rVV10 gives hexagonal PdSe2 (space group P63/mmc) a heat of formation of -0.01 eV/atom. DFT-PBEsol predicts that rhombohedral NiHgF6 (space group R-3) has a heat of formation of -1.44 eV/atom. hybrid DFT (HSE06) predicts that orthorhombic Pt2CuZn (space group Pmmm) (remark: doubtful: it includes the strain energy of another functional's geometry) has a heat of formation of -0.47 eV/atom. In the lab, CaWO4 (I41/a) shows a formation enthalpy of -387 kcal/mol (298 K). DFT-PBEsol predicts that tetragonal CaWO4 (space group I41/a) has a heat of formation of -2.70 eV/atom.